First-principles data

When Rb2GeS3 [C2/m] is calculated with r²SCAN+rVV10, the √⟨u_a²⟩ of Rb at 298 K is 0.179 Å, the square root of the b-axis mean-square displacement of Rb at 298 K is 0.178 Å, the Rb c-axis RMS displacement at 298 K is 0.163 Å, the √⟨u_a²⟩ of Ge at 298 K is 0.139 Å, the square root of the b-axis mean-square displacement of Ge at 298 K is 0.131 Å and the Ge c-axis RMS displacement at 298 K is 0.124 Å.
When BaAl4O7 [Pnma] is calculated with r2SCAN, the √⟨u_a²⟩ of O at 298 K is 0.104 Å, the square root of the b-axis mean-square displacement of O at 298 K is 0.093 Å and the O c-axis RMS displacement at 298 K is 0.104 Å.
We ran r²SCAN+rVV10 on trigonal Li2Pt(OH)6 [#147] and found that its H c-axis RMS displacement at 298 K is 0.142 Å and its rms vibrational amplitude of hydrogen in a direction perpendicular to c at 298 K is 0.159 Å.
We ran r2SCAN on orthorhombic TlCuHfSe3 [#63] and found that its √⟨u_a²⟩ of Hf at 298 K is 0.088 Å, its square root of the b-axis mean-square displacement of Hf at 298 K is 0.107 Å, its Hf c-axis RMS displacement at 298 K is 0.110 Å, its √⟨u_a²⟩ of Se at 298 K is 0.094 Å, its square root of the b-axis mean-square displacement of Se at 298 K is 0.103 Å and its Se c-axis RMS displacement at 298 K is 0.097 Å.
When orthorhombic CuZrTiO5 [#19] is calculated with r2SCAN, the √⟨u_a²⟩ of Cu at 298 K is 0.090 Å, the square root of the b-axis mean-square displacement of Cu at 298 K is 0.072 Å, the Cu c-axis RMS displacement at 298 K is 0.081 Å, the √⟨u_a²⟩ of Zr at 298 K is 0.068 Å, the square root of the b-axis mean-square displacement of Zr at 298 K is 0.071 Å and the Zr c-axis RMS displacement at 298 K is 0.075 Å.
We ran r²SCAN+U on TiVO3 [R3c] and found that its Ti c-axis RMS displacement at 298 K is 0.061 Å, its rms vibrational amplitude of titanium in a direction perpendicular to c at 298 K is 0.062 Å, its V c-axis RMS displacement at 298 K is 0.061 Å, its rms vibrational amplitude of vanadium in a direction perpendicular to c at 298 K is 0.061 Å, its O c-axis RMS displacement at 298 K is 0.072 Å and its rms vibrational amplitude of oxygen in a direction perpendicular to c at 298 K is 0.070 Å.
When Ba6Mg11F34 [P-1] is calculated with r2SCAN, the √⟨u_a²⟩ of F at 298 K is 0.107 Å, the square root of the b-axis mean-square displacement of F at 298 K is 0.107 Å and the F c-axis RMS displacement at 298 K is 0.109 Å.
We ran r2SCAN on orthorhombic BiGa2RuO8 [#65] and found that its √⟨u_a²⟩ of Ru at 298 K is 0.054 Å, its square root of the b-axis mean-square displacement of Ru at 298 K is 0.052 Å, its Ru c-axis RMS displacement at 298 K is 0.045 Å, its √⟨u_a²⟩ of O at 298 K is 0.078 Å, its square root of the b-axis mean-square displacement of O at 298 K is 0.080 Å and its O c-axis RMS displacement at 298 K is 0.066 Å.
When tetragonal La3Ni2B2N3 [#139] is calculated with r2SCAN, the La c-axis RMS displacement at 298 K is 0.069 Å, the rms vibrational amplitude of lanthanum in a direction perpendicular to c at 298 K is 0.067 Å, the Ni c-axis RMS displacement at 298 K is 0.068 Å, the rms vibrational amplitude of nickel in a direction perpendicular to c at 298 K is 0.073 Å, the B c-axis RMS displacement at 298 K is 0.074 Å and the rms vibrational amplitude of boron in a direction perpendicular to c at 298 K is 0.078 Å.
When orthorhombic LaNiSi2 [#63] is calculated with r2SCAN, the √⟨u_a²⟩ of Si at 298 K is 0.089 Å, the square root of the b-axis mean-square displacement of Si at 298 K is 0.071 Å and the Si c-axis RMS displacement at 298 K is 0.076 Å.
When NdNbO4 [C2/c] is calculated with r2SCAN, the √⟨u_a²⟩ of O at 298 K is 0.096 Å, the square root of the b-axis mean-square displacement of O at 298 K is 0.086 Å and the O c-axis RMS displacement at 298 K is 0.094 Å.
We ran r²SCAN+rVV10 on hexagonal La3CuGeSe7 [#173] and found that its La c-axis RMS displacement at 298 K is 0.095 Å, its rms vibrational amplitude of lanthanum in a direction perpendicular to c at 298 K is 0.090 Å, its Cu c-axis RMS displacement at 298 K is 0.165 Å, its rms vibrational amplitude of copper in a direction perpendicular to c at 298 K is 0.100 Å, its Ge c-axis RMS displacement at 298 K is 0.082 Å and its rms vibrational amplitude of germanium in a direction perpendicular to c at 298 K is 0.096 Å.
When orthorhombic Sc3Ni2Si3 [#63] is calculated with r2SCAN, the √⟨u_a²⟩ of Sc at 298 K is 0.076 Å, the square root of the b-axis mean-square displacement of Sc at 298 K is 0.072 Å, the Sc c-axis RMS displacement at 298 K is 0.069 Å, the √⟨u_a²⟩ of Ni at 298 K is 0.070 Å, the square root of the b-axis mean-square displacement of Ni at 298 K is 0.077 Å and the Ni c-axis RMS displacement at 298 K is 0.089 Å.
When Mg2ZnF6 [Pnnm] is calculated with r2SCAN, the √⟨u_a²⟩ of F at 298 K is 0.103 Å, the square root of the b-axis mean-square displacement of F at 298 K is 0.090 Å and the F c-axis RMS displacement at 298 K is 0.096 Å.
We ran r2SCAN on monoclinic Ba2SrF8 [#12] and found that its √⟨u_a²⟩ of F at 298 K is 0.138 Å, its square root of the b-axis mean-square displacement of F at 298 K is 0.125 Å and its F c-axis RMS displacement at 298 K is 0.128 Å.
When Sr2O(CN2) [R-3m] is calculated with r2SCAN, the N c-axis RMS displacement at 298 K is 0.087 Å and the rms vibrational amplitude of nitrogen in a direction perpendicular to c at 298 K is 0.120 Å.
When monoclinic CaCrO(AsO4) [#15] is calculated with r²SCAN+U, the √⟨u_a²⟩ of Ca at 298 K is 0.096 Å, the square root of the b-axis mean-square displacement of Ca at 298 K is 0.072 Å, the Ca c-axis RMS displacement at 298 K is 0.126 Å, the √⟨u_a²⟩ of Cr at 298 K is 0.064 Å, the square root of the b-axis mean-square displacement of Cr at 298 K is 0.063 Å and the Cr c-axis RMS displacement at 298 K is 0.059 Å.
We ran r2SCAN on monoclinic CoCrS3 [#11] and found that its √⟨u_a²⟩ of S at 298 K is 0.074 Å, its square root of the b-axis mean-square displacement of S at 298 K is 0.072 Å and its S c-axis RMS displacement at 298 K is 0.081 Å.
When MnNiSi [Pnma] is calculated with r2SCAN, the √⟨u_a²⟩ of Mn at 298 K is 0.070 Å, the square root of the b-axis mean-square displacement of Mn at 298 K is 0.072 Å, the Mn c-axis RMS displacement at 298 K is 0.068 Å, the √⟨u_a²⟩ of Ni at 298 K is 0.066 Å, the square root of the b-axis mean-square displacement of Ni at 298 K is 0.065 Å and the Ni c-axis RMS displacement at 298 K is 0.064 Å.
We ran r2SCAN on triclinic Ti4GeSi7 [#2] and found that its √⟨u_a²⟩ of Ti at 298 K is 0.058 Å, its square root of the b-axis mean-square displacement of Ti at 298 K is 0.059 Å, its Ti c-axis RMS displacement at 298 K is 0.057 Å, its √⟨u_a²⟩ of Ge at 298 K is 0.058 Å, its square root of the b-axis mean-square displacement of Ge at 298 K is 0.074 Å and its Ge c-axis RMS displacement at 298 K is 0.062 Å.
When hexagonal La(OH)3 [P63/m] is calculated with r2SCAN, the La c-axis RMS displacement at 298 K is 0.078 Å, the rms vibrational amplitude of lanthanum in a direction perpendicular to c at 298 K is 0.091 Å, the O c-axis RMS displacement at 298 K is 0.119 Å, the rms vibrational amplitude of oxygen in a direction perpendicular to c at 298 K is 0.111 Å, the H c-axis RMS displacement at 298 K is 0.281 Å and the rms vibrational amplitude of hydrogen in a direction perpendicular to c at 298 K is 0.171 Å.
We ran r²SCAN+rVV10 on monoclinic Ba2ZnBiP [#11] and found that its √⟨u_a²⟩ of Bi at 298 K is 0.121 Å, its square root of the b-axis mean-square displacement of Bi at 298 K is 0.101 Å, its Bi c-axis RMS displacement at 298 K is 0.129 Å, its √⟨u_a²⟩ of P at 298 K is 0.115 Å, its square root of the b-axis mean-square displacement of P at 298 K is 0.107 Å and its P c-axis RMS displacement at 298 K is 0.121 Å.
We ran r²SCAN+rVV10 on hexagonal BaCa3Te4 [#194] and found that its Ba c-axis RMS displacement at 298 K is 0.111 Å, its rms vibrational amplitude of barium in a direction perpendicular to c at 298 K is 0.104 Å, its Ca c-axis RMS displacement at 298 K is 0.110 Å, its rms vibrational amplitude of calcium in a direction perpendicular to c at 298 K is 0.110 Å, its Te c-axis RMS displacement at 298 K is 0.101 Å and its rms vibrational amplitude of tellurium in a direction perpendicular to c at 298 K is 0.104 Å.
We ran r2SCAN on rhombohedral CaBi(BO3)2 [#148] and found that its Ca c-axis RMS displacement at 298 K is 0.080 Å, its rms vibrational amplitude of calcium in a direction perpendicular to c at 298 K is 0.084 Å, its Bi c-axis RMS displacement at 298 K is 0.076 Å, its rms vibrational amplitude of bismuth in a direction perpendicular to c at 298 K is 0.068 Å, its B c-axis RMS displacement at 298 K is 0.090 Å and its rms vibrational amplitude of boron in a direction perpendicular to c at 298 K is 0.075 Å.
We ran r2SCAN on monoclinic Y2Fe2Si2C [#12] and found that its √⟨u_a²⟩ of Si at 298 K is 0.075 Å, its square root of the b-axis mean-square displacement of Si at 298 K is 0.064 Å, its Si c-axis RMS displacement at 298 K is 0.071 Å, its √⟨u_a²⟩ of C at 298 K is 0.067 Å, its square root of the b-axis mean-square displacement of C at 298 K is 0.073 Å and its C c-axis RMS displacement at 298 K is 0.078 Å.
When monoclinic Mg2Sn3O8 [#12] is calculated with r2SCAN, the √⟨u_a²⟩ of Mg at 298 K is 0.078 Å, the square root of the b-axis mean-square displacement of Mg at 298 K is 0.080 Å, the Mg c-axis RMS displacement at 298 K is 0.082 Å, the √⟨u_a²⟩ of Sn at 298 K is 0.076 Å, the square root of the b-axis mean-square displacement of Sn at 298 K is 0.061 Å and the Sn c-axis RMS displacement at 298 K is 0.058 Å.
When tetragonal Ag2InGaTe4 [#121] is calculated with r²SCAN+rVV10, the Ag c-axis RMS displacement at 298 K is 0.191 Å, the rms vibrational amplitude of silver in a direction perpendicular to c at 298 K is 0.182 Å, the In c-axis RMS displacement at 298 K is 0.143 Å, the rms vibrational amplitude of indium in a direction perpendicular to c at 298 K is 0.128 Å, the Ga c-axis RMS displacement at 298 K is 0.128 Å and the rms vibrational amplitude of gallium in a direction perpendicular to c at 298 K is 0.123 Å.
We ran r2SCAN on Y-211 (BaY2CuO5) and found that its √⟨u_a²⟩ of Cu at 298 K is 0.068 Å, its square root of the b-axis mean-square displacement of Cu at 298 K is 0.064 Å, its Cu c-axis RMS displacement at 298 K is 0.071 Å, its √⟨u_a²⟩ of O at 298 K is 0.081 Å, its square root of the b-axis mean-square displacement of O at 298 K is 0.082 Å and its O c-axis RMS displacement at 298 K is 0.085 Å.
We ran r2SCAN on ZnGeF6 [P-31c] and found that its Zn c-axis RMS displacement at 298 K is 0.083 Å, its rms vibrational amplitude of zinc in a direction perpendicular to c at 298 K is 0.091 Å, its Ge c-axis RMS displacement at 298 K is 0.071 Å, its rms vibrational amplitude of germanium in a direction perpendicular to c at 298 K is 0.078 Å, its F c-axis RMS displacement at 298 K is 0.103 Å and its rms vibrational amplitude of fluorine in a direction perpendicular to c at 298 K is 0.104 Å.
When Ca2RhZrO6 [P21/c] is calculated with r2SCAN, the √⟨u_a²⟩ of Zr at 298 K is 0.060 Å, the square root of the b-axis mean-square displacement of Zr at 298 K is 0.057 Å, the Zr c-axis RMS displacement at 298 K is 0.060 Å, the √⟨u_a²⟩ of O at 298 K is 0.080 Å, the square root of the b-axis mean-square displacement of O at 298 K is 0.080 Å and the O c-axis RMS displacement at 298 K is 0.081 Å.
When monoclinic Bi2MgPdO6 [#14] is calculated with r2SCAN, the √⟨u_a²⟩ of Bi at 298 K is 0.075 Å, the square root of the b-axis mean-square displacement of Bi at 298 K is 0.075 Å, the Bi c-axis RMS displacement at 298 K is 0.077 Å, the √⟨u_a²⟩ of Mg at 298 K is 0.080 Å, the square root of the b-axis mean-square displacement of Mg at 298 K is 0.076 Å and the Mg c-axis RMS displacement at 298 K is 0.075 Å.
When CaCuGeO4·H2O [P21/c] is calculated with r2SCAN, the √⟨u_a²⟩ of Ca at 298 K is 0.086 Å, the square root of the b-axis mean-square displacement of Ca at 298 K is 0.080 Å, the Ca c-axis RMS displacement at 298 K is 0.079 Å, the √⟨u_a²⟩ of Cu at 298 K is 0.083 Å, the square root of the b-axis mean-square displacement of Cu at 298 K is 0.075 Å and the Cu c-axis RMS displacement at 298 K is 0.082 Å.